First-principles data

the study of a defect (r2SCAN+rVV10, against HSE06's band edges) run on Er2MgTe4 (erbium magnesium telluride) (space group Fd-3m), hydrogen interstitial defect (H_i) finished: ΔEf of the defect at midgap under optimal growth conditions for its formation = 1.66 eV, formation energy of H_i⁺ at the VBM = 1.01 eV
DFT (r2SCAN) run on body-centered cubic elemental silver, no spin finished: ΔHf = 0.0 eV/atom
DFT (r2SCAN) run on Ru4ZnP2 (ruthenium zinc phosphide) (space group P4/mmm) finished: compression modulus = 253 GPa
r2SCAN+rVV10 run on Ca3Al3N5 (calcium aluminum nitride) (space group P-1) finished: ΔHf = -1.5 eV/atom
DFT (r2SCAN) run on Li2CdGeO4 (space group Pmn21), (010) surface finished: specific surface energy = 0.5 J/m2
DFT (r2SCAN) run on La2Rh2In (space group C2/c) finished: volume per atom = 24 A^3/atom
DFT (r2SCAN) run on Y6Al2SiS14 (space group P3) finished: density = 3.66 g/cm3, decomposition energy ΔEd (compound minus competing phases) = 5 meV per atom, E_coh per atom = 5.34 eV/atom [expt.: Al0.50Y3(Si0.50Al0.50)S7 (alloy, hexagonal, P63): density = 3.712 g/cm³ (single crystal, calculated from X-ray cell)]
DFT (r2SCAN) run on YTaGe (yttrium tantalum germanide) (space group P4/nmm) finished: volume per atom = 21 A^3/atom